{"compound": "rocksalt InP", "system": "(001) surface, film thickness 8.2 Å", "method": "LDA (VWN)", "remark": "doubtful: it includes the strain energy of another functional's geometry", "E_surf [J m-2]": 0.61, "measured": "InP (F-43m): surface energy = 0.86 J/m² (single crystal, (110) face, indentation bend fracture)"}